We ran r²SCAN on O-site F (next to 1 H and 1 P) in ferroelectric RbH2PO4 (1 in 16) and found that its calculated widest gap near the Fermi level is 5.277 eV and its calculated gap between filled and empty levels is 0.000 eV. We ran HSE on Te-site Sb (3-fold site) in francium zinc telluride (Fr2Zn2Te3) [P-1] (1 in 15) (remark: doubtful: a missing or small moment may come from starting with too little spin, or none) and found that its calculated widest gap near the Fermi level is 1.256 eV and its calculated gap between filled and empty levels is 0.000 eV. When Sc-site Hf (site 2 of 2) in scandium titanium vanadium oxide (Sc2TiVO6) [R3] (25% Hf) is calculated with HLE16 (remark: not the ground state), the calculated widest gap near the Fermi level is 2.330 eV and the calculated gap between filled and empty levels is 0.000 eV. Experimentally, undoped PbSnS2 (Pnma) has an optical gap of 1.05 eV. When In substituting for Sn in PbSnS2 [R-3m] (1 in 7) is calculated with GGA-PBEsol, the calculated widest gap near the Fermi level is 0.203 eV and the calculated gap between filled and empty levels is 0.000 eV. As measured, undoped LiTaO3 (R3c) has a band gap of 4.7 eV. When Li-site Ca in ferroelectric LiTaO3 (1 in 8) is calculated with r²SCAN, the calculated widest gap near the Fermi level is 3.931 eV and the calculated gap between filled and empty levels is 0.000 eV. When a neutral Mg-on-Zn antisite (site 2 of 3) in magnesium mercury zinc telluride (MgHgZn3Te5) [Cm] (30-atom cell) is calculated with GGA-PBEsol, the calculated widest gap near the Fermi level is 0.550 eV and the calculated gap between filled and empty levels is 0.550 eV. We ran HSEsol on indium gallium aluminum nitride (InGa5Al2N8) [P-42m] and found that its calculated widest gap near the Fermi level is 3.032 eV and its calculated gap between filled and empty levels is 3.032 eV. We ran r2SCAN+D3(BJ)-ATM on O-site N (site 1 of 3) in La2Si2O7 [C2/m] (1 in 21) and found that its calculated widest gap near the Fermi level is 2.802 eV and its calculated gap between filled and empty levels is 1.814 eV. We ran SOGGA on La2NiPtO6 [C2/m] (remark: not the ground state) and found that its calculated widest gap near the Fermi level is 0.453 eV and its calculated gap between filled and empty levels is 0.453 eV. We ran evGW@r2SCAN on a neutral P-on-Sb antisite (next to 4 Ga) in InGa7P6Sb2 [Pm] (32-atom cell) and found that its calculated widest gap near the Fermi level is 1.287 eV and its calculated gap between filled and empty levels is 1.287 eV. When La-site Zr in potassium lanthanum titanium oxide (KLaTi2O6) [Imm2] (1 in 4) is calculated with r²SCAN, the calculated widest gap near the Fermi level is 2.605 eV and the calculated gap between filled and empty levels is 0.000 eV. When Ge-site In in Ag2GeSSe2 [Cmc2_1] (1 in 6) is calculated with HSE, the calculated widest gap near the Fermi level is 1.014 eV and the calculated gap between filled and empty levels is 0.000 eV.